Computed values

- Ni2TiSrSb2 [R3m], neutral vacant strontium site (VSr), 24 atoms per supercell: vdW-DF-cx (remark: doubtful: the average over energy may be far from the value at the Fermi level itself, and can even change the other way) mean density of states in a window of roughly ±0.4 eV centred on E_F 0.308 states/eV per atom
- orthorhombic palladium monogermanide, (010)-oriented surface, 5.3 Å thick film: DFT (PBEsol) surface energy 1.30 J/m^2
- GaGe2SbTe5 [P3m1], indium incorporated on the antimony sublattice (InSb), substituted fraction x = 1/4: rVV10 mean density of states in a window of roughly ±0.4 eV centred on E_F 0.395 states/eV per atom
- GaInAs2 [Cm], (010)-oriented surface, 4.1 Å thick film: DFT (PBEsol) average nearest-neighbor distance 2.465 Å, slab thickness d between the centres of the outermost atoms 2.841 Å, minimum interatomic distance 2.412 Å
- TiNbO4 [I-4m2], (100)-oriented surface, 3.9 Å thick film: SevenNet-0 (machine-learned potential) surface energy 0.58 J/m^2
- Co3RuSi8 [Cmmm]: revPBE mean density of states in a window of roughly ±0.4 eV centred on E_F 0.400 states/eV per atom
- GeSb2SeTe3 [R3m]: DFT (PBE) (remark: doubtful: it includes the strain energy of another functional's geometry) heat of formation -0.14 eV/atom
- MnNiP [Pnma], (010) surface, 3.4 Å film: DFT-LDA mean density of states in a window of roughly ±0.2 eV centred on E_F 0.951 states/eV per atom, near-E_F spin polarization -41.92 %, maximum local spin moment 2.680 Bohr magnetons
- Ti2PbCaO6 [P4mm], barium incorporated on the lead sublattice (BaPb), substituted fraction x = 1/4: DFT (PBE) substitution energy E_sub -3.87 eV
- Sb4Se3Te3 [C2/m], sheet, 1 layer: SCAN E_vac − E_CBM 4.52 eV
- GeSiO4 [P21/c]: DFT (PBEsol) mean atomic volume 8.6 Å³/atom
- Cs [Fm-3m], (110) surface, 16.1 Å film: PBE+D3(BJ) mean density of states in a window of roughly ±0.2 eV centred on E_F 1.230 states/eV per atom